First-principles data

- amorphous 5:1:3 indium-gallium-zinc oxide, Zn atom (bonded to 4 O; 3.13 Å from the defect) at interstitial H (charge -1; as a hydroxyl; nearest metals Zn at 2.4 Å, Zn at 2.5 Å, In at 2.7 Å, In at 3.0 Å and Zn at 3.1 Å): r²SCAN (remark: not checked against measurements; a learned potential made the glass; it may ionize in a larger cell; metals trap two of the electrons, and in HSE06 such forms are almost never as stable as charge +1; without the cell's charged background, about 0.2 eV higher per unit of positive charge; with the core hole its sign may differ) initial-state contribution to the Zn 1s binding energy shift from the average over Zn atoms in the defect-free film -0.45 eV, Zn 1s binding energy shift without final-state effects, relative to the same atom in the absence of the defect -0.33 eV
- reaction Sc(acac)3* → Sc(CH3C(O)CHC(CH2)O)(acac)2* + H* on Al/Sc-terminated Al3Sc(111) precovered with 15.3 Al per nm², 2.03 nm² cell, acac: acetylacetonate: rev-vdW-DF2 (remark: this method missed its lab check on clean surfaces' barriers; the surface itself rearranges; an adsorbed state may be short-lived; the layer rearranges into a higher form than its reference, and a lower one may exist) activation energy (E_a) relative to the adsorbed reactant state 1.02 eV
- 4H-carborundum, (Al_{Si} + Al_{Si}) complex, 4H polytype, charge -1, spin 1/2, on the hexagonal site of Si and the hexagonal site of Si, about Cs symmetry, nucleus: Si with 4 C at 1.87 to 1.90 Å, 4.77 Å from the atom with the most spin, mean of 2 alike: HSE local spin population from Voronoi analysis 0.009 electrons, atomic s spin population ρ_s (PAW sphere) -0.002 electrons, integrated p spin density inside the atomic PAW sphere 0.005 electrons, d-projected spin magnetization within the atom's PAW sphere 0.006 electrons
- bare Ir(111), band of the Ir-C stretch of CH2 bonded to C and Ir (one mode per cell) at the reacting site after the step ZnEt2 → ZnEt* + Et*, 1.0 nm² cell: rev-vdW-DF2 (remark: not checked against measurements; the product may have lower forms) I_IR per cell (E ⊥ surface) 0.2 km/mol
- cubic Mo (molybdenum) (Im-3m, no. 229), brittle cleavage along a (100) sheet of Bi solutes occupying Mo lattice sites, Bi coverage 2.52 atoms nm⁻² or 1 per 4 primitive 1×1 cells, no net cell charge, cleavage through a 1.58 Å interlayer gap: PBEsol on rescaled r2SCAN geometries (remark: the same calculation in r2SCAN missed its lab check; may be of another magnetic state) segregation energy per Bi atom from the bulk to the relaxed fracture surface (negative for an embrittler) -4.42 eV, change in relaxed work of separation ΔW_sep/W_sep,0 relative to the pure crystal -25.5 %
- cleavage of the Zr–O bond by aqueous OH⁻ in the Zr(OH)3-OZr(OH)3 cluster model of ZrO2, 1 extra explicit H2O, 1 M etchant, hydrolysis: LC-ωPBE-D3(BJ)/SMD//B3LYP-D4 (remark: this method missed its lab check; the metal has fewer neighbors than in many solids, so may react far more easily than its film; the metal may hold too few waters; with so few waters the barrier may be far off; ωB97M-V's barriers on metals are below measured ones; forms with a further bridge, which can be much lower, were left out) effective activation Gibbs energy at 25 °C (maximum rise above the lowest preceding minimum, reactants included) 55.5 kJ/mol, log10 of the Eyring rate constant per bond (s⁻¹) at 25 °C and 1 M etchant 3.1
- β-trisilicon tetranitride, (Si_{N} + Al_{Si}) complex, N site with Si coordination number 3 and average bond distance 1.73 Å, supercell moment 1 μB for charge +1, 0 μB for charge 0: DD-r2SCAN (remark: one charge is never the lowest (negative U); the pair isn't bound at some charges; such values missed their lab check) vertical photoluminescence energy for electron capture at charge +1 3.50 eV, vertical photoionisation energy for electron release from charge state 0 5.56 eV, vertical optical emission energy, defect to valence band, charge 0 before capture 1.39 eV, vertical optical ionization energy, hole to the valence band, initial charge state +1 3.45 eV
- indium gallium oxide (amorphous, 1 In per 2 Ga), interstitial H (charge -1; with two electrons trapped on metals): r²SCAN (remark: not checked against measurements; a learned potential made the glass; with the core hole its sign may differ; some sites may ionize in a larger cell; some sites aren't minima in HSE06; most sites include a lasting rearrangement of the glass; most sites are probably less stable than at charge +1) scatter (1σ) of the initial-state O 1s binding-energy shift among 33 sites, each averaged over the non-hydroxyl O within 4 Å of the defect, relative to the same atoms without it 0.11 eV
- amorphous In-Ga oxide (In:Ga = 1:5), Ga atom (neighbours O at 1.82, 1.84 and 1.87 Å; H at 1.58 Å; nearest metal Ga at 3.02 Å; 1.58 Å from the defect) at an O vacancy holding one H (charge +1; as H on metal; the missing O was bonded to 3 Ga; nearest metals Ga at 1.5 Å, Ga at 1.9 Å, Ga at 3.4 Å, Ga at 3.6 Å and Ga at 3.6 Å): HSE06 on r2SCAN geometries (remark: such values missed their lab check; a learned potential made the glass; includes a lasting rearrangement of the glass) ⁷¹Ga quadrupolar coupling constant C_Q -16.0 MHz, EFG asymmetry parameter η 0.64
- indium zinc oxide (amorphous, 2 In per 1 Zn), 13 O atoms (those within 4 Å of the defect) at an O vacancy (charge +2; the missing O was bonded to 3 In and 1 Zn; nearest metals In at 2.3 Å, In at 2.5 Å, In at 2.6 Å, In at 2.8 Å and Zn at 2.9 Å): r²SCAN (remark: not checked against measurements; a learned potential made the glass; includes a lasting rearrangement of the glass; without the cell's charged background, about 0.2 eV higher per unit of positive charge) mean initial-state chemical shift in O 1s binding energy with respect to the same sites in the defect-free host -0.16 eV
- MgO (Fm-3m), Au on Mg's site, net spin 2 μB at charge +1 and 1 μB at charge 0: HISS (remark: the spin is unsure; such values missed their lab check) reorganisation energy λ for q = +1, starting at the q = 0 equilibrium geometry 1.37 eV, Huang–Rhys factor for lattice relaxation after the charge-state change 0 → +1, evaluated in charge state +1 21, energy of the effective phonon mode at charge +1, 1D configuration coordinate for the +1/0 transition 58 meV, reorganisation energy λ for q = 0, starting at the q = +1 equilibrium geometry 1.48 eV, Huang–Rhys factor for lattice relaxation after the charge-state change +1 → 0, evaluated in charge state 0 23, energy of the effective phonon mode at charge 0, 1D configuration coordinate for the +1/0 transition 59 meV
- amorphous Ni50Zr50 with one Ni atom replaced by Li, mean across local environments, one per site: PBEsol on r2SCAN geometries (remark: not checked against measurements; a learned potential made the glass; only 2 sites gave a value) substitutional formation energy referenced to bulk Li and bulk Ni 1.78 eV
- near-interface C dangling bond backed by three Si, Al2O3 on 4H-SiC(0001), 0.9 Å into the 4H-SiC from interface 2, the C face, (000-1), of 4H-SiC against Al2O3, total charge 0, reaction: C-H + H′2 → C-H′ + HH′: r2SCAN + transition-state theory with a kT/h prefactor (remark: one path at one site in one model; the same calculation in HSE06 missed its lab check) log10 of the zero-point-energy-corrected forward reaction frequency in Hz (s⁻¹) at 125 °C -4.6, log10 of the zero-point-energy-corrected forward reaction frequency in Hz (s⁻¹) at 400 °C 2.8, zero-point-corrected log10 of the reverse reaction rate in s⁻¹ at 125 °C -4.5, zero-point-corrected log10 of the reverse reaction rate in s⁻¹ at 400 °C 2.8
- clean (10-10)-oriented GaN surface, B atom (in B2H6; bonded to 3 H, and to N of the surface) of reacted B2H6 (rearranged), adsorbed at an areal density of 1.01/nm²: PBEsol ΔSCF on r2SCAN+rVV10 geometries (remark: not checked against measurements; other products may be lower) B 1s binding energy minus that of B bonded to 4 H and B in gaseous B2H6 -2.27 eV
- hexagonal Ti5Si3 (pentatitanium trisilicide) (P6_3/mcm, no. 193), Cl on Si's site near Si on Ti's site, substituting one 4d Ti atom: r²SCAN (remark: probably only metastable against splitting into two defects) relaxation volume in a 192-site supercell -2.8 Å³, d_min(defect–Ti) 2.42 Å
- nitrogen substituting for oxygen together with added fluorine near the amorphous Al2O3/amorphous InGaZnO4 interface, 0.2 Å deep in a-InGaZnO4, measured from interface 1: r²SCAN (remark: one site in one model; a metastable level in HSE06; the glass itself may hold the carrier; its depth differs with its charge; the same calculation in HSE06 missed its lab check) E_t − E_v (+1/0), a-InGaZnO4 1.12 eV, E_t − E_v (0/-1), a-InGaZnO4 1.19 eV